B-doped Σ13 (431)[-111] symmetric tilt grain boundary of bcc W, solute in interstitial positions, 0.98 per nm² of boundary area by r²SCAN => nearest-neighbor B-W distance (shortest) 2.23 Å, Bader charge qB of the B impurity -1.06 e, solute-induced expansion normal to the boundary (relative to the clean boundary) 0.03 Å